Computed values

[r2SCAN meta-GGA] Zn₂CdMgBa₂Se₆ (space group C2/m), +1.6% biaxial strain in the (010) plane: maximum distance from Zn to its first-shell neighbors = 2.508 Å, out-of-plane strain normal to (010) = -0.872 %
[r²SCAN+D3(BJ)] zinc bismuth iodide (ZnBiI) (space group Cmcm), +0.8% uniaxial strain along [001]: maximum distance from Zn to its first-shell neighbors = 2.695 Å, mean lateral strain ε_lat = -0.323 %
[r2SCAN meta-GGA] Y₂Ru₂Zn intermetallic (space group Immm): maximum distance from Zn to its first-shell neighbors = 2.636 Å
[r2SCAN meta-GGA] strontium magnesium zinc fluoride (SrMgZn₂F₈) (space group Cmmm), +2.4% biaxial strain in the (001) plane: maximum distance from Zn to its first-shell neighbors = 2.122 Å, out-of-plane strain normal to (001) = -1.740 %
[r2SCAN meta-GGA] Zn₃PdAg intermetallic (space group C2/c), at 7.5 GPa: maximum distance from Zn to its first-shell neighbors = 2.958 Å, volumetric strain = -5.330 %
[HSE06 hybrid DFT] Cd4Zn2Se2Te3S (space group P1), +2% biaxial strain in the (100) plane: maximum distance from Zn to its first-shell neighbors = 2.726 Å, out-of-plane strain normal to (100) = -1.428 %
[r2SCAN meta-GGA] ZnMnHg₂S₂Se₂ (space group P1), +1.5% biaxial strain in the (001) plane: maximum distance from Zn to its first-shell neighbors = 2.494 Å, out-of-plane strain normal to (001) = -1.234 %
[r2SCAN meta-GGA] HfCoZn intermetallic (space group Cmcm), -0.75% uniaxial strain along [100]: maximum distance from Zn to its first-shell neighbors = 2.519 Å, mean lateral strain ε_lat = 0.278 %
[DFT (PBEsol)] zinc vanadium oxide (ZnV₂O₆) (space group C2), +3.6% shear strain between [010] and [001] (remark: doubtful): maximum distance from Zn to its first-shell neighbors = 1.957 Å
[r2SCAN meta-GGA] cesium zinc iodide (CsZnI₃) (space group Cmc2₁): maximum distance from Zn to its first-shell neighbors = 2.692 Å
[HSE06 hybrid DFT] Zn₅S₃Te₂ (space group C2), +1.5% uniaxial strain along [010]: maximum distance from Zn to its first-shell neighbors = 2.641 Å, mean lateral strain ε_lat = -0.530 %
[r2SCAN meta-GGA] HfScAu₈Zn₂ intermetallic (space group P1̄), at 4.5 GPa: maximum distance from Zn to its first-shell neighbors = 3.289 Å, volumetric strain = -2.986 %
[r2SCAN meta-GGA] Hf2Pt2ZnHg (space group C2/m), -0.8% biaxial strain in the (001) plane: maximum distance from Zn to its first-shell neighbors = 3.206 Å, out-of-plane strain normal to (001) = 0.795 %
[r2SCAN meta-GGA] Zn₄BeSe₃Te₂ (space group Imm2), -0.5% uniaxial strain along [010]: maximum distance from Zn to its first-shell neighbors = 2.605 Å, mean lateral strain ε_lat = 0.136 %
[r2SCAN meta-GGA] strontium gold zinc silicide (Sr₂Au₂ZnSi₅) (space group Amm2), -0.5% uniaxial strain along [100]: maximum distance from Zn to its first-shell neighbors = 2.610 Å, mean lateral strain ε_lat = 0.149 %
[HSE06 hybrid DFT] strontium zinc oxide (SrZnO₂) (space group Pnma), at 12 GPa: maximum distance from Zn to its first-shell neighbors = 2.119 Å, volumetric strain = -11.49 %
[r2SCAN meta-GGA] ZnGeO₃ (space group Amm2): maximum distance from Zn to its first-shell neighbors = 2.105 Å
[r2SCAN meta-GGA] SnZnCu₂S₂Te₂ (space group Fmm2), at 4 GPa: maximum distance from Zn to its first-shell neighbors = 2.585 Å, volumetric strain = -5.571 %
[HSE06 hybrid DFT] Zn₂Ge₂P₂SbAs (space group P1): maximum distance from Zn to its first-shell neighbors = 2.618 Å
[r2SCAN meta-GGA] Zn₄MgSe₃Te₂ (space group Cm), -2% biaxial strain in the (001) plane: maximum distance from Zn to its first-shell neighbors = 2.636 Å, out-of-plane strain normal to (001) = 1.984 %
[r2SCAN meta-GGA] magnesium zinc oxide (Mg₃Zn₂O₅) (space group Immm): maximum distance from Zn to its first-shell neighbors = 2.151 Å
[r2SCAN meta-GGA] Zn3TeS2 (space group I212121), +3% biaxial strain in the (001) plane: maximum distance from Zn to its first-shell neighbors = 2.663 Å, out-of-plane strain normal to (001) = -2.300 %
[HSE06 hybrid DFT] Zn3Cd2In2S8 (space group F222), -1.2% biaxial strain in the (001) plane: maximum distance from Zn to its first-shell neighbors = 2.436 Å, out-of-plane strain normal to (001) = 1.376 %
[r2SCAN meta-GGA] Ag₄Zn₂InGa intermetallic (space group Cmmm), +0.75% uniaxial strain along [001]: maximum distance from Zn to its first-shell neighbors = 2.981 Å, mean lateral strain ε_lat = -0.280 %
[HSE06 hybrid DFT] Zn2Cd3SSe4 (space group Imm2), +1.5% biaxial strain in the (001) plane: maximum distance from Zn to its first-shell neighbors = 2.515 Å, out-of-plane strain normal to (001) = -1.982 %
[HSE06+D3] C2H6Zn (space group P21/c), at 1.5 GPa: maximum distance from Zn to its first-shell neighbors = 1.933 Å, volumetric strain = -12.53 %